Crystal	Space group	System	Theory	Workfunction [eV]
NiSi2Sr (11-20)	R3m	7.8 Å film	HSE06 hybrid DFT	3.40